non-crystalline InGaZnO4 formed by cooling at 3 kelvin per picosecond, O atom (bonded to 2 In, 1 Ga and 1 Zn; 3.61 Å from the defect) at interstitial H (charge -1; as a hydroxyl; nearest metals Ga at 2.2 Å, In at 2.5 Å, Zn at 2.6 Å, Ga at 2.7 Å and Ga at 2.8 Å) | HSE06 on r2SCAN geometries (remark: such values missed their lab check; a learned potential made the glass; it may ionize in a larger cell; metals trap two of the electrons, and in HSE06 such forms are almost never as stable as charge +1; includes a lasting rearrangement of the glass) | quadrupole coupling C_Q of ¹⁷O -4.02 MHz